CsTl4Sb2 [Cmmm]
functional: r²SCAN+rVV10
ΔH<sub>f</sub>: -0.17 eV per atom

CsRb2CaBr5 [Immm]
functional: r²SCAN+rVV10
m<sub>e</sub>*: 0.42 m₀

ordered HgSe<sub>0.25</sub>S<sub>0.75</sub> [Pmn2<sub>1</sub>, #31]
functional: r²SCAN+rVV10
N_5d(E<sub>F</sub>) of Hg in states/(eV·Hg atom): 0.001
N_4p(E<sub>F</sub>) of Se in states/(eV·Se atom): 0.007
N_3p(E<sub>F</sub>) of S in states/(eV·S atom): 0.006

ZnMnRuO<sub>6</sub> [P4<sub>2</sub>nm, #102]
functional: r²SCAN+U
E(VB) − E(VB−1) in the spin channel of the valence-band maximum: 0.00 eV

Ca4SbAsN [Cmcm]
functional: r²SCAN+rVV10
minimum Ca–N interatomic distance: 2.34 Å
minimum Ca–As interatomic distance: 3.08 Å
minimum Ca–Sb interatomic distance: 3.10 Å

ordered Nb<sub>2</sub>Sn<sub>0.5</sub>Ge<sub>0.5</sub>B [P-6m2, #187]
functional: r2SCAN
V<sub>zz</sub>(Sn): -26.9 ×10²¹ V/m²
Sn quadrupolar asymmetry parameter η<sub>Q</sub>: 0.00
V<sub>zz</sub>(Ge): -13.1 ×10²¹ V/m²
Ge quadrupolar asymmetry parameter η<sub>Q</sub>: 0.00
absolute value of the nuclear quadrupole coupling constant of germanium: 62.1 MHz
Ge NQR frequency ν<sub>NQR</sub> (highest line): 10.4 MHz

LaYSn [I4/mmm]
functional: r2SCAN
elastic stiffness constant C<sub>11</sub>: 85.5 GPa
elastic stiffness constant C<sub>12</sub>: 34.7 GPa
elastic stiffness constant C<sub>13</sub>: 31.1 GPa
elastic stiffness constant C<sub>33</sub>: 121 GPa
elastic stiffness constant C<sub>44</sub>: 26.1 GPa
elastic stiffness constant C<sub>66</sub>: 45.2 GPa

BaWO2F4 [P2/c]
functional: r2SCAN
theoretical lowest direct bandgap: 4.66 eV
theoretical band gap including spin-orbit coupling: 4.57 eV